Calculated properties

| compound | system | functional | remark | Mo 3d5/2 XPS peak position on a Fermi-referenced binding-energy scale calibrated with one measured line [eV] | binding energy offset of the molybdenum 3d5/2 photoemission peak from the substrate's own peak [eV] |
|---|---|---|---|---|---|
| bare Mo(110) | surface Mo atom (bonded to 10 Mo, and to Cl of the adsorbate; level with the adsorbate-free surface's top heavy atom; one of 7 alike) beside reacted SiCl4 (split into ClSi (on Mo) and 3 × Cl (on Mo)), coverage 0.89 per nm² | RPBE ΔSCF on r2SCAN+rVV10 geometries | its lab check passed, but had no case like this; other products may be lower | 227.69 | -0.20 |